{"formula": "iron chromium iridium oxide FeCrIrO6", "sg": "No. 163", "case": "T = 300 K", "xc": "r²SCAN+U", "κ_lat (a axis) [W/m·K]": 5.7, "b-axis lattice thermal conductivity [W/m·K]": 5.7, "c-axis phonon thermal conductivity kph [W/m·K]": 6.0}
{"formula": "zinc chromium oxide ZnCrO4", "sg": "No. 63", "xc": "r²SCAN", "rms vibrational amplitude of O in the a direction at 298 K [Å]": 0.093, "u_rms(O) along b at 298 K [Å]": 0.097, "√⟨u_c²⟩ of O at 298 K [Å]": 0.098}
{"formula": "NaSmCoWO6", "sg": "No. 4", "case": "T = 600 K", "xc": "r²SCAN+U", "third- to second-order force ratio F3/F2 in percent at classical thermal displacements": 23, "4ph percentage of the scattering rate of heat-carrying modes": 9, "percentage contribution of tunneling to thermal conductivity": 30}
{"formula": "K2NiF4-type SrLaCoO4", "sg": "No. 107", "xc": "r²SCAN+U", "enthalpy of formation [eV atom⁻¹]": -2.72}